Computed values

compound, case, functional, remark, result
the reaction CoH* → Co* + H* on Co/Si-terminated CoSi(100), -, harmonic transition-state theory on RPBE//rev-vdW-DF2, -, log10 of the forward rate constant in s⁻¹ (200 °C) 8.6; log10 of the forward rate constant in s⁻¹ (300 °C) 9.5; log10 of the forward rate constant in s⁻¹ (400 °C) 10.1
surface decomposition of NH3* to NH2* + H* on the Si termination of NiSi2(111), -, harmonic transition-state theory on r2SCAN+rVV10//rev-vdW-DF2, the same calculation in rev-vdW-DF2 missed its lab check on barriers, "log10 of the forward rate constant in s⁻¹ (200 °C) 3.9; log10 of the forward rate constant in s⁻¹ (300 °C) 5.3; log10 of the forward rate constant in s⁻¹ (400 °C) 6.3; log10 of the backward rate constant in s⁻¹ (300 °C, per site at unit coverages) 0.8; log10 of the reaction probability per collision from the gas (300 °C) -2.4"
reaction Mo(N(CH3)2)* + H* → Mo* + HN(CH3)2* on Si-terminated Mo5Si3(110), -, harmonic transition-state theory on rev-vdW-DF2, "this method missed its lab check on barriers; only an estimate, as no saddle converged", "log10 of the forward rate constant in s⁻¹ (200 °C, per site at unit coverages) -5.4; log10 of the forward rate constant in s⁻¹ (300 °C, per site at unit coverages) -2.1; log10 of the forward rate constant in s⁻¹ (400 °C, per site at unit coverages) 0.2; log10 of the backward rate constant in s⁻¹ (300 °C, per site at unit coverages) 10.3"
surface reaction SiH3N(CH3)2* → SiH2N(CH3)2* + H* on the Ni-terminated δ-Ni2Si(100) surface (axes b < a < c), -, harmonic transition-state theory on r2SCAN+rVV10//rev-vdW-DF2, the same calculation in rev-vdW-DF2 missed its lab check on barriers; it probably has a faster way to split, "log10 of the forward rate constant in s⁻¹ (200 °C) 13.0; log10 of the forward rate constant in s⁻¹ (300 °C) 13.1; log10 of the forward rate constant in s⁻¹ (400 °C) 13.1; log10 of the backward rate constant in s⁻¹ (300 °C, per site at unit coverages) 6.6; log10 of the reaction probability per collision from the gas (300 °C) 0.0"
the reaction COH* → CO* + H* on Al/Rh-terminated RhAl(110), -, harmonic transition-state theory on optB88-vdW//rev-vdW-DF2, the same calculation in rev-vdW-DF2 missed its lab check on barriers, "log10 of the forward rate constant in s⁻¹ (200 °C) 5.8; log10 of the forward rate constant in s⁻¹ (300 °C) 7.2; log10 of the forward rate constant in s⁻¹ (400 °C) 8.1; log10 of the backward rate constant in s⁻¹ (300 °C, per site at unit coverages) -8.1"
COH* dissociation into OH* and C* on the Si-terminated IrSi(011) surface (lattice parameters b < a < c), -, harmonic transition-state theory on RPBE//rev-vdW-DF2, -, "log10 of the forward rate constant in s⁻¹ (200 °C) 1.9; log10 of the forward rate constant in s⁻¹ (300 °C) 3.8; log10 of the forward rate constant in s⁻¹ (400 °C) 5.1; log10 of the backward rate constant in s⁻¹ (300 °C, per site at unit coverages) 0.9"
CH3C(CH2)(CH3)N* → CH3C(CH3)N* + CH2* on Mo(111), -, harmonic transition-state theory on rev-vdW-DF2, this method missed its lab check on barriers, "log10 of the forward rate constant in s⁻¹ (200 °C) 5.7; log10 of the forward rate constant in s⁻¹ (300 °C) 7.0; log10 of the forward rate constant in s⁻¹ (400 °C) 7.9; log10 of the backward rate constant in s⁻¹ (300 °C, per site at unit coverages) 4.4"
reaction Ni(EtCp)* + O* → Ni* + cyclo[C(CH2CH3)(O)CHCHCHCH]* on Ni(111), -, harmonic transition-state theory on optB88-vdW//rev-vdW-DF2, "the same calculation in rev-vdW-DF2 missed its lab check on barriers; close to its periodic image, so may depend on the cell's size; DFT didn't follow the whole path", "log10 of the forward rate constant in s⁻¹ (200 °C, per site at unit coverages) -8.9; log10 of the forward rate constant in s⁻¹ (300 °C, per site at unit coverages) -5.2; log10 of the forward rate constant in s⁻¹ (400 °C, per site at unit coverages) -2.6; log10 of the backward rate constant in s⁻¹ (300 °C, per site at unit coverages) 7.3"
dissociation of adsorbed C2H4 into 2 adsorbed CH2 on Si-terminated PtSi(011) (lattice parameters b < a < c), -, harmonic transition-state theory on r2SCAN+rVV10//rev-vdW-DF2, the same calculation in rev-vdW-DF2 missed its lab check on barriers, "log10 of the forward rate constant in s⁻¹ (200 °C) -9.8; log10 of the forward rate constant in s⁻¹ (300 °C) -5.5; log10 of the forward rate constant in s⁻¹ (400 °C) -2.5; log10 of the backward rate constant in s⁻¹ (300 °C, per site at unit coverages) 5.6; log10 of the reaction probability per collision from the gas (300 °C) -4.4"
MoOCl4(ad) → MoOCl3(ad) + Cl(ad) on β-Mo2N(001) (Mo/N-terminated), -, harmonic transition-state theory on rev-vdW-DF2, this method missed its lab check on barriers; it probably has a faster way to split, "log10 of the forward rate constant in s⁻¹ (200 °C) 11.6; log10 of the forward rate constant in s⁻¹ (300 °C) 11.8; log10 of the forward rate constant in s⁻¹ (400 °C) 12.0; log10 of the backward rate constant in s⁻¹ (300 °C, per site at unit coverages) 3.1; log10 of the reaction probability per collision from the gas (300 °C) 0.0"
surface reaction Ru(cyclo[C(CHCH3)CHCHCHCHCH])(chd)(ads) → Ru(chd)(ads) + cyclo[C(CHCH3)CHCHCHCHCH](ads) on Ru(0001), "chd: 1,3-cyclohexadiene", harmonic transition-state theory on rev-vdW-DF2, "this method missed its lab check on barriers; close to its periodic image, so may depend on the cell's size; the barrier may be far too high, as the path may not begin at the reactant's lowest pose; no saddle, as the path falls straight to the products", "log10 of the forward rate constant in s⁻¹ (200 °C) 8.6; log10 of the forward rate constant in s⁻¹ (300 °C) 9.3; log10 of the forward rate constant in s⁻¹ (400 °C) 9.9; log10 of the backward rate constant in s⁻¹ (300 °C, per site at unit coverages) 5.7"
decomposition of chemisorbed or physisorbed Ti(NH2)Br3 to surface-bound Ti(NH)Br3 and H on N/Ti-terminated TiN(100), -, harmonic transition-state theory on RPBE//rev-vdW-DF2, -, "log10 of the forward rate constant in s⁻¹ (200 °C) -0.7; log10 of the forward rate constant in s⁻¹ (300 °C) 1.7; log10 of the forward rate constant in s⁻¹ (400 °C) 3.4; log10 of the backward rate constant in s⁻¹ (300 °C, per site at unit coverages) 6.6"
CHNH* → CH* + NH* on the Si-terminated (10-11) surface of hexagonal MoSi2, -, harmonic transition-state theory on RPBE//rev-vdW-DF2, "the barrier may be too low, as DFT didn't follow the whole path", "log10 of the forward rate constant in s⁻¹ (200 °C) 1.8; log10 of the forward rate constant in s⁻¹ (300 °C) 3.8; log10 of the forward rate constant in s⁻¹ (400 °C) 5.3; log10 of the backward rate constant in s⁻¹ (300 °C, per site at unit coverages) -0.1"
HI(a) → H(a) + I(a) dissociation step on the Si-terminated NbSi2(10-12) facet, -, harmonic transition-state theory on optB88-vdW//rev-vdW-DF2, the same calculation in rev-vdW-DF2 missed its lab check on barriers; the surface itself rearranges, "log10 of the forward rate constant in s⁻¹ (200 °C) 12.1; log10 of the forward rate constant in s⁻¹ (300 °C) 12.2; log10 of the forward rate constant in s⁻¹ (400 °C) 12.3; log10 of the backward rate constant in s⁻¹ (300 °C, per site at unit coverages) -2.2; log10 of the reaction probability per collision from the gas (300 °C) -0.2"
"H-transfer step from adsorbed OOH to the Cu(111) surface, OOH* → O2* + H*", -, harmonic transition-state theory on optB88-vdW//rev-vdW-DF2, the same calculation in rev-vdW-DF2 missed its lab check on barriers, "log10 of the forward rate constant in s⁻¹ (200 °C) 0.8; log10 of the forward rate constant in s⁻¹ (300 °C) 2.8; log10 of the forward rate constant in s⁻¹ (400 °C) 4.3; log10 of the backward rate constant in s⁻¹ (300 °C, per site at unit coverages) 6.6"
the reaction AlClI* → AlCl* + I* on Al/Ni-terminated NiAl(110), -, harmonic transition-state theory on optB88-vdW//rev-vdW-DF2, the same calculation in rev-vdW-DF2 missed its lab check on barriers, "log10 of the forward rate constant in s⁻¹ (200 °C) 9.3; log10 of the forward rate constant in s⁻¹ (300 °C) 9.9; log10 of the forward rate constant in s⁻¹ (400 °C) 10.4; log10 of the backward rate constant in s⁻¹ (300 °C, per site at unit coverages) 9.3"
adsorbed TaI5 + adsorbed H → adsorbed TaI4 + adsorbed HI on Si-terminated TaSi2(10-12), -, harmonic transition-state theory on optB88-vdW//rev-vdW-DF2, "the same calculation in rev-vdW-DF2 missed its lab check on barriers; the barrier may be far too high, as the path may not begin at the reactant's lowest pose; only an estimate, as no saddle converged", "log10 of the forward rate constant in s⁻¹ (200 °C, per site at unit coverages) -10.3; log10 of the forward rate constant in s⁻¹ (300 °C, per site at unit coverages) -6.1; log10 of the forward rate constant in s⁻¹ (400 °C, per site at unit coverages) -3.2; log10 of the backward rate constant in s⁻¹ (300 °C, per site at unit coverages) -4.8"
reaction Co(CH3CH(CH2)CH3)Cl* → CoCl* + CH3CH(CH2)CH3* on Al/Co-terminated CoAl(110), -, harmonic transition-state theory on optB88-vdW//rev-vdW-DF2, the same calculation in rev-vdW-DF2 missed its lab check on barriers; the program warned about an electronic state, "log10 of the forward rate constant in s⁻¹ (200 °C) 11.9; log10 of the forward rate constant in s⁻¹ (300 °C) 12.3; log10 of the forward rate constant in s⁻¹ (400 °C) 12.5; log10 of the backward rate constant in s⁻¹ (300 °C, per site at unit coverages) 7.7"
the reaction CH3C(C)C* → CH3CC* + C* on Rh(111), -, harmonic transition-state theory on rev-vdW-DF2, this method missed its lab check on barriers, "log10 of the forward rate constant in s⁻¹ (200 °C) 2.7; log10 of the forward rate constant in s⁻¹ (300 °C) 4.6; log10 of the forward rate constant in s⁻¹ (400 °C) 6.0; log10 of the backward rate constant in s⁻¹ (300 °C, per site at unit coverages) 4.1"
surface step H2O* + F* → HF* + OH* on the (211) face of iridium, -, harmonic transition-state theory on RPBE//rev-vdW-DF2, the saddle is mainly another motion than the bond's breaking, "log10 of the forward rate constant in s⁻¹ (200 °C, per site at unit coverages) 7.3; log10 of the forward rate constant in s⁻¹ (300 °C, per site at unit coverages) 7.9; log10 of the forward rate constant in s⁻¹ (400 °C, per site at unit coverages) 8.3; log10 of the backward rate constant in s⁻¹ (300 °C, per site at unit coverages) 8.2"
dissociation of adsorbed Al(CH3)Br into adsorbed AlBr and CH3 on the Al-terminated Al3Ta(110) surface, -, harmonic transition-state theory on optB88-vdW//rev-vdW-DF2, the same calculation in rev-vdW-DF2 missed its lab check on barriers; the saddle has no imaginary mode on a rigid slab, log10 of the forward rate constant in s⁻¹ (200 °C) 5.0; log10 of the forward rate constant in s⁻¹ (300 °C) 6.3; log10 of the forward rate constant in s⁻¹ (400 °C) 7.3
surface reaction SiBrCl2(a) → SiBrCl(a) + Cl(a) on the Si termination of TiSi(210) (unit cell axes b < c < a), -, harmonic transition-state theory on r2SCAN+rVV10//rev-vdW-DF2, the same calculation in rev-vdW-DF2 missed its lab check on barriers, "log10 of the forward rate constant in s⁻¹ (200 °C) 10.9; log10 of the forward rate constant in s⁻¹ (300 °C) 11.2; log10 of the forward rate constant in s⁻¹ (400 °C) 11.4; log10 of the backward rate constant in s⁻¹ (300 °C, per site at unit coverages) 10.2"
dissociation of adsorbed Zn(N(CH3)2) into Zn* and N(CH3)2* on W(110), -, harmonic transition-state theory on rev-vdW-DF2, this method missed its lab check on barriers, "log10 of the forward rate constant in s⁻¹ (200 °C) 12.6; log10 of the forward rate constant in s⁻¹ (300 °C) 12.7; log10 of the forward rate constant in s⁻¹ (400 °C) 12.8; log10 of the backward rate constant in s⁻¹ (300 °C, per site at unit coverages) 8.1"
reaction of adsorbed TiCl4 with adsorbed AlH3 to give adsorbed AlH3Cl and adsorbed TiCl3 on Al-terminated γ-TiAl(110), -, harmonic transition-state theory on RPBE//rev-vdW-DF2, -, "log10 of the forward rate constant in s⁻¹ (200 °C, per site at unit coverages) 7.0; log10 of the forward rate constant in s⁻¹ (300 °C, per site at unit coverages) 7.9; log10 of the forward rate constant in s⁻¹ (400 °C, per site at unit coverages) 8.6"
reaction Ni(CH2CHCH2)(Cp)* → Ni(Cp)* + CH2CHCH2* on Ni/Si-terminated NiSi(111), -, harmonic transition-state theory on RPBE//rev-vdW-DF2, -, "log10 of the forward rate constant in s⁻¹ (200 °C) 9.2; log10 of the forward rate constant in s⁻¹ (300 °C) 10.0; log10 of the forward rate constant in s⁻¹ (400 °C) 10.6; log10 of the backward rate constant in s⁻¹ (300 °C, per site at unit coverages) -10.7; log10 of the reaction probability per collision from the gas (300 °C) -4.0"
decomposition of chemisorbed or physisorbed Al(C2H5)2Cl to surface-bound Al(C2H5)2 and Cl on Al/Sc-terminated Al3Sc(111), -, harmonic transition-state theory on r2SCAN+rVV10//rev-vdW-DF2, the same calculation in rev-vdW-DF2 missed its lab check on barriers; no saddle was found on the path, "log10 of the forward rate constant in s⁻¹ (200 °C) 12.0; log10 of the forward rate constant in s⁻¹ (300 °C) 12.2; log10 of the forward rate constant in s⁻¹ (400 °C) 12.4; log10 of the backward rate constant in s⁻¹ (300 °C, per site at unit coverages) 11.3; log10 of the reaction probability per collision from the gas (300 °C) 0.0"
decomposition of chemisorbed or physisorbed CH2NCH to surface-bound CHNCH and H on Al/Ir-terminated IrAl(110), -, harmonic transition-state theory on rev-vdW-DF2, this method missed its lab check on barriers, "log10 of the forward rate constant in s⁻¹ (200 °C) 8.8; log10 of the forward rate constant in s⁻¹ (300 °C) 9.6; log10 of the forward rate constant in s⁻¹ (400 °C) 10.1; log10 of the backward rate constant in s⁻¹ (300 °C, per site at unit coverages) 4.9"
reaction Mo((CH3)3CN)(N(CH3)2)* → Mo(N(CH3)2)* + (CH3)3CN* on Si-terminated Mo3Si(110), -, harmonic transition-state theory on rev-vdW-DF2, "this method missed its lab check on barriers; the barrier may be too low, as DFT didn't follow the whole path", "log10 of the forward rate constant in s⁻¹ (200 °C) 2.7; log10 of the forward rate constant in s⁻¹ (300 °C) 4.6; log10 of the forward rate constant in s⁻¹ (400 °C) 6.0; log10 of the backward rate constant in s⁻¹ (300 °C, per site at unit coverages) 7.2"
the reaction Al(CH3CH(CH2)CH3)2* + TiF4* → Al(CH3CH(CH2)CH3)2F* + TiF3* on Al-terminated Al3Ti(110), -, harmonic transition-state theory on r2SCAN+rVV10//rev-vdW-DF2, "the same calculation in rev-vdW-DF2 missed its lab check on barriers; the barrier may be too low, as DFT didn't follow the whole path", "log10 of the forward rate constant in s⁻¹ (200 °C, per site at unit coverages) 0.5; log10 of the forward rate constant in s⁻¹ (300 °C, per site at unit coverages) 2.7; log10 of the forward rate constant in s⁻¹ (400 °C, per site at unit coverages) 4.3"
elementary step TaCl2* → TaCl* + Cl* on the N-terminated (10-11) surface of ε-phase TaN, -, harmonic transition-state theory on optB88-vdW//rev-vdW-DF2, the same calculation in rev-vdW-DF2 missed its lab check on barriers, "log10 of the forward rate constant in s⁻¹ (200 °C) 10.6; log10 of the forward rate constant in s⁻¹ (300 °C) 11.0; log10 of the forward rate constant in s⁻¹ (400 °C) 11.2; log10 of the backward rate constant in s⁻¹ (300 °C, per site at unit coverages) 7.9"
hydrogen transfer from SiH3CH3* to the Sc/Si-terminated ScSi(010) surface (c < a < b axis convention) to give SiH2CH3* and H*, -, harmonic transition-state theory on r2SCAN+rVV10//rev-vdW-DF2, the same calculation in rev-vdW-DF2 missed its lab check on barriers, log10 of the forward rate constant in s⁻¹ (200 °C) 11.0; log10 of the forward rate constant in s⁻¹ (300 °C) 11.3; log10 of the forward rate constant in s⁻¹ (400 °C) 11.6; log10 of the reaction probability per collision from the gas (300 °C) 0.0